First-principles data

crystal; symmetry; system; theory; result
MgPbSeTe; R3m; neutral Se vacancy defect (Vac_Se), 28-atom supercell, referenced to the pure elements; PW91; ΔE_f 2.58 eV
NaTl-type CdLi(111) slab; Fd-3m; 15.3 Å thick; PBEsol; average DOS within approximately ±0.2 eV of the Fermi level 0.464 states/eV per atom
orthorhombic NiGe; Pnma; (001) surface, 5.7 Å film; PBE; work function 4.30 eV
Pt2Ni3; C2/m; -; LDA; net spin moment 0.51 Bohr magnetons per atom